DFT results

* product complex of the gas-phase ligand exchange Ru(acac)2(CO)2 + Al(CH3)3 → Ru(acac)(CH3)(CO)2 + Al(acac)(CH3)2, singlet; acac: acetylacetonate: r²SCAN-D4//ωB97X-D3(BJ) (remark: not checked against measurements) enthalpy at 298 K relative to the separated reactants -165.6 kJ/mol
* product complex of the gas-phase protolysis Ru(MeCp)2 + HCl → Ru(MeCp)Cl + MeCpH, singlet; MeCpH: 1-methylcyclopentadiene: PBE0-D3(BJ)//ωB97X-D3(BJ) (remark: not checked against measurements) enthalpy at 298 K relative to the separated reactants 37.8 kJ/mol